| formula | space group | method | formation enthalpy [eV per atom] |
|---|---|---|---|
| Mo9H | I-4m2 | r2SCAN | 0.06 |